First-principles data

Compound  Symmetry  Case  Theory  Remark  Computed direct band gap [eV]
Ag3VO4  I-42m  at 4 GPa  GLLB-SC  -  2.187
Sn2PbSiO8  I-4m2, #119  -  HSE06@PBE  -  1.854
Zr2PbSiO8  I-4m2  +0.8% uniaxial strain along [001]  PBEsol  -  2.161
GaBP2  P3m1, #156  -0.8% equibiaxial strain in (0001)  PBE+D3(BJ)  doubtful: the gap is so narrow that the bands may be crossed or inverted  0.989